DFT results

According to PBEsol + SOC, FePTa (Pnma) has an a-axis plasma energy of 1.6 eV, a b-axis plasma energy of 1.9 eV and an ωp (E ∥ c) of 1.6 eV. At the HSE06 + SOC level, conduction electrons in clinocervantite (antimony(III,V) oxide) shows a (S²σ/τ)_max at T = 300 K of 7.8 ×10¹⁰ W/(m K² s), a (S²σ/τ)_max at T = 600 K of 18 ×10¹⁰ W/(m K² s) and a (S²σ/τ)_max at T = 900 K of 28 ×10¹⁰ W/(m K² s). At the r2SCAN meta-GGA level, In6O9PtSi2 (Fm-3m) (T/K = 600) shows a frequency at 50% cumulative lattice thermal conductivity for 100 nm grains of 49 cm-1 and a frequency at 90% cumulative lattice thermal conductivity for 100 nm grains of 228 cm-1. According to r²SCAN+rVV10 and r²SCAN, NbSbF10 (P-1) has a Fröhlich coupling constant α for holes of 21.1 and an average longitudinal optical (LO) phonon energy of 39 meV.